Computed values

Compound	Space group	Case	Functional	Remark	Electronic DOS in a window of about ±0.2 eV centered on the Fermi energy [states/eV per atom]
Heusler LiIrGa₂	-	(110)-oriented surface, 6.4 Å film	GGA-PBEsol	-	0.366
Ag	Fm-3m, No. 225	(110)-oriented surface, 5.7 Å film	SCC-DFTB (tight binding)	-	0.271
BaHg	Pm-3m, No. 221	(110)-oriented surface, 17.3 Å film	GGA-PBEsol	-	0.823
RuC2	Pmmn	(100) surface, 5.1 Å film	r2SCAN+rVV10	doubtful: the cells may differ in a second way, such as a distortion that only some of them made, so their differences needn't come from the stated change	0.595
FeB-type HfSi	Pnma	(100) surface, 10.2 Å film	GGA-PBE	-	0.491
B20 RhSn	-	(001)-oriented surface, 5.1 Å film	optB88-vdW	-	0.549
NbAsP	-	(100) film, about 8 Å thick (on the ordered crystal's own axes), with Si for the outermost As	DFT-LDA	-	0.455
CdO	Fm-3m, No. 225	-	RPBE	-	0.041